LDA+SOC predicts that BaGeF₄ in Amm2 has a conduction-band effective mass of 0.63 m₀.

TM predicts that NaLiSO₄ in I4̄ has a conduction-band effective mass of 0.60 m₀.

r2SCAN meta-GGA predicts that Al₂Cs₂N₂S in C2/m has a conduction-band effective mass of 0.55 m₀.

mBEEF predicts that Ca₂SrAs₂ in P3̄m1 has a conduction-band effective mass of 0.77 m₀.

DFT (PBEsol) gives Ag2InBiCl6 in R3 a conduction-band effective mass of 1.90 m₀.

r2SCAN meta-GGA predicts that Ag₂SeI₄ in I4/m has a conduction-band effective mass of 0.67 m₀.

DFT (PBEsol) predicts that Cd4Al2AsPN8 in Pm has a conduction-band effective mass of 0.22 m₀.

HSE06 hybrid DFT gives CuAuBr₆ in R3̄ a conduction-band effective mass of 0.55 m₀.

WC predicts that Zn₂Ge₂P₂SbAs in P1 (remark: doubtful) has a conduction-band effective mass of 0.05 m₀.

vdW-DF3-opt1 predicts that BiSbSe₂Te in Cm (remark: doubtful: the gap is so narrow that the bands may be inverted) has a conduction-band effective mass of 0.14 m₀.

rVV10 predicts that AuS₂Cl in C222₁ has a conduction-band effective mass of 0.39 m₀.

DFT (PBEsol) gives In₄Se₅S in Pm a conduction-band effective mass of 0.11 m₀.

r2SCAN meta-GGA predicts that Cs₃ClBr₂ in P3̄m1 has a conduction-band effective mass of 0.40 m₀.

mTASK predicts that LaAcNa₂Se₄ in P2/m (remark: doubtful) has a conduction-band effective mass of 0.66 m₀.

DFT (PBEsol) gives Tl₂ZnSiP₄ in I4̄2m a conduction-band effective mass of 0.05 m₀.

MGGAC predicts that MgHgSn2As2P2 in C2 has a conduction-band effective mass of 0.11 m₀.

r2SCAN meta-GGA predicts that Y₂SrTe₄ in P2/m has a conduction-band effective mass of 0.39 m₀.

AM05 predicts that Cu₂ScLaO₄ in P3̄m1 has a conduction-band effective mass of 1.04 m₀.

optPBE-vdW predicts that Ba2GeI6 in R-3m has a conduction-band effective mass of 0.48 m₀.

HSE06 hybrid DFT gives In₄CsI₅ in I4/m a conduction-band effective mass of 0.47 m₀.

DFT (PBEsol) predicts that Al₄GaAs₅ in Imm2 (remark: doubtful) has a conduction-band effective mass of 0.32 m₀.

DFT-LDA predicts that GaAgMg₂Se₄ in I4̄2m has a conduction-band effective mass of 0.12 m₀.

DFT (PBEsol) predicts that TlHSnF₆ in P1 has a conduction-band effective mass of 0.78 m₀.

mTASK predicts that MgHgZnSe3 in P3m1 has a conduction-band effective mass of 0.15 m₀.

r2SCAN+D4 gives AlAgSiTe₄ in I4̄ a conduction-band effective mass of 0.46 m₀.

MS1 predicts that barium hafnium sulfide in R3̄c has a conduction-band effective mass of 0.34 m₀.

r2SCAN+D3(BJ) predicts that Zn₃Hg₃Se₄Te₂ in Cm has a conduction-band effective mass of 0.04 m₀.

r2SCAN meta-GGA predicts that ZnGeN2 in I-42d has a conduction-band effective mass of 0.19 m₀.

MS1 gives LuAlTa2O8 in Cmmm a conduction-band effective mass of 1.28 m₀.

rev-vdW-DF2 gives InSbS₃ in Cmc2₁ a conduction-band effective mass of 0.35 m₀.

SCAN+rVV10 gives CdKF₂Br in P4/mmm a conduction-band effective mass of 0.36 m₀.

mBEEF gives PbZr₃Sr₄O₁₂ in P1̄ a conduction-band effective mass of 0.47 m₀.